DFT results

When Sr2AuIn3 (Cm) is calculated with optB88-vdW, the density of states within about 0.4 eV of the Fermi level is 0.471 states/eV per atom.
We ran HSE on a neutral nickel-site vacancy (site 2 of 5) in ordered Ni2Ge0.75Si0.25 (Imm2) (36 atoms per supercell) and found that its density of states within about 0.4 eV of the Fermi level is 0.374 states/eV per atom.
When P substituting for Te (next to 3 Hf) in Hf2TaSe4Te2 (P3m1) (1 in 8) is calculated with rVV10, the density of states within about 0.4 eV of the Fermi level is 0.355 states/eV per atom.
We ran r2SCAN+SOC on a substitutional selenium impurity at the sulfur site (next to 3 Al and 1 Zn) in ZnAl5S8 (F-43m) (1 in every 32 substituted) (remark: doubtful) and found that its density of states within about 0.4 eV of the Fermi level is 0.153 states/eV per atom.